Calculated properties

YbPb in P4/mmm | HISS | calculated VBM–CBM gap: 0.00 eV